First-principles data

- amorphous 3:2:1 indium-gallium-zinc oxide, O atom (bonded to 2 In and 1 Ga; 3.99 Å from the defect) at an O vacancy holding one H (charge -1; as H on metal; the missing O was bonded to 3 In and 1 Ga; nearest metals Ga at 1.6 Å, In at 1.7 Å, In at 2.3 Å, In at 2.5 Å and Ga at 3.7 Å): r²SCAN (remark: not checked against measurements; a learned potential made the glass; it may ionize in a larger cell; metals trap two of the electrons, and in HSE06 such forms are almost never as stable as charge +1; without the cell's charged background, about 0.2 eV higher per unit of positive charge; with the core hole its sign may differ) initial-state O 1s binding-energy shift (relative to its element's mean in the defect-free film) 0.58 eV, initial-state O 1s binding-energy shift (relative to the same atom without the defect) 0.04 eV
- α-cristobalite SiO2(101) with 4.9 Q3 silanols per nm², etch step (*O)2(*S)SiF + HF(g) + NH3(g) → (*O)(*S)SiF2 + *OH + NH3(g) (HF breaking the Si-O back bond, with NH3 as the proton's relay; S in place of one of the site's O neighbours), 1.63 nm² supercell: r2SCAN+rVV10 (remark: the saddle covers only a later part of the step) Bader charge of the reacting O atom at the transition state -1.52 e, Bader charge of the reacting Si atom at the transition state 3.24 e, Bader charge of the reacting F atom at the transition state -0.87 e, Bader charge of the reacting N atom at the transition state -1.10 e
- gaseous WF2(NH2)⁻, triplet, anion of: amidodifluorotungsten: B2GP-PLYP-D3(BJ)//ωB97X-D3(BJ) (remark: the singlet is spin-contaminated, so the true gap may differ much; spin-contaminated) electronic energy of the singlet relative to the triplet 0.20 eV
- defect-free O site near the amorphous Al2O3/bixbyite In2O3(001) heterointerface, 1.9 Å into the amorphous Al2O3 from interface 2, total charge +1, reaction: O-H → H on another O, sought towards the channel's middle: r²SCAN (remark: one path at one site in one model; only H's modes are counted; not checked against measurements) zero-point correction to the forward barrier (with hydrogen) -0.135 eV, zero-point correction to the forward barrier (with deuterium) -0.096 eV, zero-point correction to the reverse barrier (with hydrogen) -0.133 eV, zero-point correction to the reverse barrier (with deuterium) -0.094 eV, zero-point correction to the reaction energy (with hydrogen) -0.002 eV, zero-point correction to the reaction energy (with deuterium) -0.002 eV
- Al self-interstitial diffusing along a grain boundary in CsCl-type NiAl (Σ5 symmetric tilt, (210) plane, [001] axis): r²SCAN (remark: not checked against measurements; a path might leave an antisite behind; may depend on the cell's width; the defect's lowest form includes an antisite, and might come apart) migration barrier in the easiest direction minus the bulk's 0.54 eV, migration barrier in the easiest direction minus the bulk's, plus the segregation energy -3.37 eV
- the reaction cyclo[CH(SiCl2)CHCHCHCH]* → (Cp)* + SiCl2* on Ni/Si-terminated NiSi(010) (axes b < a < c): rev-vdW-DF2 (remark: this method missed its lab check) activation barrier from the adsorbed reactant 0.94 eV
- gas-phase reaction SnCl2(NH2)2 → SnCl2(NH2) + NH2: a collision-limit estimate on CCSD(T)//PBE0-D3(BJ) (remark: not checked against measurements) log10 of an upper bound on the high-pressure rate constant in s⁻¹ (200 °C) -15.1, log10 of an upper bound on the high-pressure rate constant in s⁻¹ (300 °C) -9.3, log10 of an upper bound on the high-pressure rate constant in s⁻¹ (400 °C) -5.2
- the second transition state in the aqueous cleavage of the Al-N bond of Al(OH)2(H2O)-NHAl(OH)2(H2O) (a cluster model of AlN) by F⁻, 3 further explicit waters, etchant at 1 mol/L, a path on which the metal first binds the new group; at this point: Al-N breaks: B3LYP-D4/C-PCM Al-N distance (bond to the leaving group) 2.864 Å, magnitude of the imaginary frequency 116 cm-1
- α-quartz germanium dioxide, Si at an interstitial site, dopant-favourable growth limit, μ_Si − μ_Si(elemental) = -3.78 eV: r2SCAN with HSE06 band edges (remark: a lower state may be missing; an unsure finite-size correction; the guest may have taken a host atom's site; not checked against measurements) formation energy with Fermi level at valence band top (charge +4) -6.49 eV, formation energy with Fermi level at valence band top (charge +3) -5.02 eV
- monoclinic P21/c Hf0.5Zr0.5O2 with 6.25% cation-site Er doping and 1.56% of O sites vacant for charge compensation, cell and ions relaxed to zero stress, single Hf15Zr15Er2O63 SQS cell: r2SCAN+rVV10 (remark: not checked against measurements) shortest edge of the pseudocubic cell 5.145 Å, middle edge of the pseudocubic cell 5.208 Å, longest edge of the pseudocubic cell 5.307 Å
- amorphous MgSiO3, reaction Si-O + H2O → Si-OH + H-O of one molecule with one Si-O bond, at one 1.71 Å bond picked for a low product, with the attacked Si bonded to 4 O, and the leaving O to 2 Si and 1 Mg at angles of 112° and 112° to the bond: transition-state theory on r2SCAN+rVV10 (remark: not checked against measurements; a learned potential made the glass; other bonds change too; may be several orders of magnitude too high; the search is unsure in glasses with a metal; includes the molecule's move from another atom, where it may react more easily; no tunnelling or back reaction) log10 of the rate constant in s⁻¹ (once the molecule is beside the bond, 25 °C) -27.1
- β-Si3N4 (P63/m), Mg on Si's site next to O on N's site, in its lowest form at each charge: r²SCAN (remark: the supercell may bias an open shell's anisotropy; not checked against measurements) lowest principal value of the elastic dipole (positive if it expands the crystal) (charge +1, Fermi level at the valence band top) 9.8 eV, middle principal value of the elastic dipole (positive if it expands the crystal) (charge +1, Fermi level at the valence band top) 12.3 eV, highest principal value of the elastic dipole (positive if it expands the crystal) (charge +1, Fermi level at the valence band top) 15.2 eV
- InGaZnO4 (amorphous, low density, 5.53 g/cm³), O atom (neighbours Zn at 2.03 Å (which has 4 O), In at 2.05 Å (4 O), In at 2.10 Å (5 O); 2.81 Å from the defect) at an O vacancy holding one H (charge +1; as H on metal; the missing O was bonded to 3 In and 1 Ga; nearest metals Ga at 1.9 Å, In at 2.3 Å, In at 2.4 Å, In at 2.5 Å and In at 3.0 Å): HSE06 ΔSCF on r2SCAN geometries (remark: not checked against measurements; a learned potential made the glass; without the cell's charged background, about 0.2 eV higher per unit of positive charge) core-level O 1s binding-energy shift (relative to its element's mean in the defect-free film) 0.32 eV
- hydrolysis of Si(OH)2F–OSi(OH)3 (a cluster mimicking SiO2) at the Si–O bond promoted by H3PO4(aq), associative pathway, 3 additional explicit waters, etchant concentration 1 mol/L: PBE0-D3(BJ)/SMD//B3LYP-D4 (remark: this method missed its lab check; in ωB97M-V/SMD it lies below a neighboring minimum, so is no barrier from that side) Gibbs energy of the second transition state relative to the separated reactants (2 H transfers, 25 °C) 42.3 kJ/mol, Gibbs energy of the third transition state relative to the separated reactants (Si-O breaks, 25 °C) 46.6 kJ/mol
- product complex of the gas-phase protolysis Ru(EtCp)(dmpd) + HCl → Ru(EtCp)Cl + Hdmpd, singlet; Hdmpd: 2,4-dimethyl-1,3-pentadiene, dmpd: 2,4-dimethylpentadienyl: ωB97X-D3(BJ) Ru-C distance (bond that the reaction breaks) 2.14 Å, Ru-C Mayer bond order (bond that the reaction breaks) 2.38, H-Cl distance (bond that the reaction breaks) 2.67 Å, H-Cl Mayer bond order (bond that the reaction breaks) 0.00, Ru-Cl distance (bond that the reaction forms) 2.39 Å, Ru-Cl Mayer bond order (bond that the reaction forms) 0.79
- hexagonal cadmium (P6_3/mmc), extrinsic SF on (0001): RPBE on r2SCAN geometries (remark: not checked against measurements) fault energy 34.6 mJ/m²
- isolated system of one neutral aluminum atom and one neutral lead atom, lowest-energy state found, zero impact parameter, as a function of c.m. collision energy: scalar-relativistic Hartree-Fock (remark: not checked against measurements) distance of closest approach (at 300 eV) 0.829 Å, distance of closest approach (at 1000 eV) 0.580 Å, distance of closest approach (at 3000 eV) 0.4023 Å
- Y-doped ferroelectric HfO2 (Pca21, 6.25% cation substitution, 1.56% of O sites vacant for charge compensation) with dopants filling adjacent (001) cation planes one after another, Hf30Y2O63 cell at its equilibrium lattice parameters: r2SCAN+rVV10 (remark: not checked against measurements) Hill bulk modulus 221 GPa, Hill shear modulus 112 GPa
- a-In-Ga-O (cation ratio In:Ga = 1:1), O atom (neighbours Ga at 1.87 Å (which has 4 O), Ga at 1.91 Å (6 O), In at 2.06 Å (6 O)), pristine, quenched model 3, 1 eV broadening, energies calibrated against the measured ZnO peak: r2SCAN with half a core hole (remark: such values missed their lab check; a learned potential made the glass) onset of the O K-edge absorption (where the cross-section reaches 0.25 Mb) 532.16 eV, centroid of the O K-edge absorption (over 528 to 548 eV) 539.43 eV, peak energy of the O K-edge absorption (1st of 3 peaks) 535.3 eV, peak energy of the O K-edge absorption (2nd of 3 peaks) 539.2 eV, peak energy of the O K-edge absorption (3rd of 3 peaks) 542.4 eV
- the gas-phase dissociation MgMe(OH) → MgMe + OH: r2SCAN-D4//ωB97X-D3(BJ) (remark: not checked against measurements) bond dissociation energy at 0 K 4.54 eV
- SiH3N(CH3)2* → N(CH3)2* + SiH3* on Si-terminated NiSi2(111): r2SCAN+rVV10//rev-vdW-DF2 (remark: the same calculation in rev-vdW-DF2 missed its lab check; only an estimate, as no saddle converged) activation barrier from the adsorbed reactant 0.43 eV, energy of the transition state relative to the gas-phase reactant -0.63 eV
- gas-phase dissociative electron attachment e⁻ + CuCp(thf) → CuCp⁻ + THF, thf: tetrahydrofuran: PBE0-D3(BJ)//ωB97X-D3(BJ) (remark: not checked against measurements; a structure keeps a stray imaginary mode) thermochemical threshold energy at 0 K 0.21 eV
- IrO2 (P42/mnm): GGA-PBEsol (remark: not checked against measurements) product ρλ of resistivity and mean free path (constant mean free path, along a) 10.6 ×10⁻¹⁶ Ω m², product ρλ of resistivity and mean free path (constant mean free path, along c) 15.3 ×10⁻¹⁶ Ω m², product ρλ of resistivity and mean free path (constant mean free path, averaged over directions) 11.8 ×10⁻¹⁶ Ω m²
- tetragonal (P42/nmc) HfO2 with Gd on 6.25% of the cation sites, Si on 3.12% of the cation sites and compensating vacancies on 1.56% of the O sites, stress-free, one quasi-random Hf29Gd2SiO63 cell: HSE (remark: not checked against measurements; the tetragonal cell is distorted, and is tetragonal only on average; 4f levels left out) calculated band gap (counting any defect levels) 5.98 eV
- amorphous 1:3:2 indium-gallium-zinc oxide, In atom (bonded to 4 O; to 6 O without the defect; 3.24 Å from the defect) at interstitial H (charge -1; as a hydroxyl; nearest metals Zn at 2.3 Å, Ga at 2.4 Å, Ga at 2.4 Å, In at 2.8 Å and In at 3.2 Å): r²SCAN (remark: such values missed their lab check, which had only other elements; a learned potential made the glass; metals trap two of the electrons, and in HSE06 such forms are almost never as stable as charge +1; includes a lasting rearrangement of the glass) quadrupole coupling C_Q of ¹¹⁵In -360 MHz, field-gradient asymmetry η 0.82
- excess Ga atom in non-crystalline Si3N4, εF = Eg/2, referenced to the VBM: r²SCAN (remark: not checked against measurements; a learned potential made the glass; the guest binds to a flaw of the glass in some cells) most stable charge state 1 e
- isolated system of one neutral indium atom and one neutral xenon atom, lowest-energy state found, zero impact parameter, as a function of c.m. collision energy: scalar-relativistic PBE0 (remark: not checked against measurements) distance of closest approach (at 1000 eV) 0.738 Å, distance of closest approach (at 3000 eV) 0.531 Å
- the Σ3 (774)/(558)[1-10] asymmetric tilt grain boundary in bcc W: PBEsol + SOC + Landauer transport (remark: the same calculation in r2SCAN missed its lab check) specific resistance 1.51 fΩ m², mean electron reflection probability (incident from the (774) grain) 54.1 %, mean electron reflection probability (incident from the (558) grain) 54.3 %, Landauer conductance per area 0.3593 ×10¹⁵ S/m²
- CsCl-type RuAl Σ3 (112)[1-10] symmetric tilt boundary with Ru replacing Al, areal solute density 1.15 atoms/nm²: PBEsol + Landauer transport (remark: the same calculation in r2SCAN missed its lab check on pure metals' clean boundaries; may not be converged) specific resistance added to the clean boundary's 0.171 fΩ m², specific resistance 0.793 fΩ m², mean electron reflection probability 52.0 %, Landauer conductance per area 0.6556 ×10¹⁵ S/m²
- gaseous Cu(NH3), name: amminecopper: PBE0-D3(BJ)//ωB97X-D3(BJ) (remark: not checked against measurements; the ion is at best metastable) adiabatic electron affinity 0.35 eV, anion vertical detachment energy 0.38 eV
- unsupported (110) slab of rutile TiO2 (space group P42/mnm) containing 4 cation layers, 2×1 in-plane cell, uptake of 2 H2O per face per 38 Å²: r2SCAN+rVV10 (remark: not checked against measurements) spacing between cation layers 1 and 2 (counted from the surface, mean of both faces) 3.237 Å, spacing between cation layers 2 and 3 (counted from the surface, mean of both faces) 3.308 Å
- hexagonal LaRh3Si2 (P6/mmm): r²SCAN (remark: not checked against measurements; the lattice has imaginary phonons at 295 K in one or more functionals) share of the projected density of states at the Fermi level (Rh d orbitals) 41 %, share of the projected density of states at the Fermi level (Si s orbitals) 4 %, share of the projected density of states at the Fermi level (Si p orbitals) 26 %, share of the projected density of states at the Fermi level (Si d orbitals) 1 %